DFT results

Crystal  System  Method  Remark  Isotropic ⁶⁷Zn hyperfine coupling [MHz]  Principal ⁶⁷Zn hyperfine value (smallest in size) [MHz]  Principal ⁶⁷Zn hyperfine value (middle in size) [MHz]  Principal ⁶⁷Zn hyperfine value (largest in size) [MHz]
amorphous InGaZnO4 of low density (5.53 g/cm³)  Zn atom (neighbours O at 1.93, 1.93, 2.15 and 2.27 Å; H at 1.80 Å; nearest metal Zn at 2.96 Å; 1.8 Å from the defect) at interstitial H (charge 0; as H on metal; nearest metals Zn at 1.8 Å, Zn at 1.8 Å, Zn at 2.5 Å, Zn at 2.6 Å and Ga at 2.8 Å)  HSE06 on r2SCAN geometries  a learned potential made the glass; the structure isn't a minimum in HSE06; the isotropic part lacks core polarization; this form is never the stable one in HSE06  -23.4  -5.6  -31.6  -33.0